Simulation summary

HSE06 hybrid DFT run on TiCu2Ge (P4/mmm) finished: density of states within about 0.2 eV of the Fermi energy = 0.313 states/eV per atom, mean Fermi speed = 5.286 10⁵ m/s, G_VRH = 56.29 GPa, isotropic Young's modulus in the Voigt–Reuss–Hill (VRH) scheme = 147.6 GPa, stiffness matrix element C11 = 193.9 GPa, stiffness matrix element C12 = 151.8 GPa
r²SCAN+SOC run on NbTa2C2Si (I4mm) finished: density of states within about 0.2 eV of the Fermi energy = 0.214 states/eV per atom
r²SCAN+rVV10 run on Pt4Si3Ge (Pm), -1% uniaxial strain along [001] finished: density of states within about 0.2 eV of the Fermi energy = 0.218 states/eV per atom, ΔE vs. the undeformed cell = 0.904 meV per atom, stress along the uniaxial loading direction (positive for tension) = -1.937 GPa
HISS run on intermetallic NbTa2Mo (F-43m) finished: density of states within about 0.2 eV of the Fermi energy = 0.900 states/eV per atom, mean Fermi speed = 6.813 10⁵ m/s
r²SCAN-L run on KGeO3 (P4mm) finished: density of states within about 0.2 eV of the Fermi energy = 1.103 states/eV per atom
optB88-vdW run on ZrHfS2Te2 (P-3m1) finished: density of states within about 0.2 eV of the Fermi energy = 0.330 states/eV per atom
HSE06 hybrid DFT run on intermetallic WZn7 (Fm-3m) finished: density of states within about 0.2 eV of the Fermi energy = 0.226 states/eV per atom
v2-sregTM run on Si4GeSn3 (Cm), uniaxial ε_[100] = -3%, ε_⊥ = 0 finished: density of states within about 0.2 eV of the Fermi energy = 0.029 states/eV per atom
WC run on intermetallic Pt2ZnGa2 (P-3m1) finished: density of states within about 0.2 eV of the Fermi energy = 0.292 states/eV per atom
optB88-vdW run on YZrSb2 (yttrium zirconium antimonide) (R-3m) finished: density of states within about 0.2 eV of the Fermi energy = 0.564 states/eV per atom, mean Fermi speed = 4.591 10⁵ m/s
HSE12s run on NiAs-type TiAs (P6_3/mmc) finished: density of states within about 0.2 eV of the Fermi energy = 0.582 states/eV per atom, mean Fermi speed = 3.180 10⁵ m/s
GGA-PBEsol run on PrScSi (I4/mmm) finished: density of states within about 0.2 eV of the Fermi energy = 3.346 states/eV per atom, degree of spin polarisation around E_F = 80.85 %, largest local magnetic moment (spin contribution) = 2.116 μ_B
r2SCAN meta-GGA run on NbInSn (Cmcm) finished: density of states within about 0.2 eV of the Fermi energy = 0.338 states/eV per atom
AM05 run on intermetallic CuAgZn2 (Fm-3m) finished: density of states within about 0.2 eV of the Fermi energy = 0.236 states/eV per atom, mean Fermi speed = 14.15 10⁵ m/s
rVV10 run on 1T-PtSe2 (P-3m1), +1% uniaxial strain along [11-20] finished: density of states within about 0.2 eV of the Fermi energy = 0.271 states/eV per atom, mean Fermi speed = 3.962 10⁵ m/s, ΔE vs. the undeformed cell = 0.783 meV per atom, stress along the uniaxial loading direction (positive for tension) = 1.128 GPa
r²SCAN-L run on intermetallic Zr3RuPd2Al3 (P-62m) finished: density of states within about 0.2 eV of the Fermi energy = 0.745 states/eV per atom
optB86b-vdW run on intermetallic InCu2Sn4 (R-3m), +1% biaxial strain parallel to (11-20) finished: density of states within about 0.2 eV of the Fermi energy = 0.405 states/eV per atom
r²SCAN+SOC run on Zn2Cu3Ge (zinc copper germanide) (R-3m), in the unit cell of Mg2Cu3Ge finished: density of states within about 0.2 eV of the Fermi energy = 0.278 states/eV per atom
AM05 run on Ru5IrNi3 (P31m) finished: density of states within about 0.2 eV of the Fermi energy = 1.380 states/eV per atom
r²SCAN+rVV10 run on Ir2LaB2C (I4/mmm) finished: density of states within about 0.2 eV of the Fermi energy = 0.382 states/eV per atom
HSE06 hybrid DFT run on D022 Al3V, ε_[100] = +0.8%, uniaxial finished: density of states within about 0.2 eV of the Fermi energy = 0.143 states/eV per atom, ΔE vs. the undeformed cell = 0.583 meV per atom, stress along the uniaxial loading direction (positive for tension) = 1.617 GPa
HSE06 hybrid DFT run on PdAu2InSb2 (palladium gold indium antimonide) (P-4m2) finished: density of states within about 0.2 eV of the Fermi energy = 0.368 states/eV per atom
DFT-LDA run on TiPtCuIn (F-43m), on the lattice of TiNiCuIn finished: density of states within about 0.2 eV of the Fermi energy = 0.359 states/eV per atom, mean Fermi speed = 2.856 10⁵ m/s
r²SCAN+D3(BJ)-ATM run on In4BN2Sb3 (R3m) (remark: doubtful) finished: density of states within about 0.2 eV of the Fermi energy = 0.311 states/eV per atom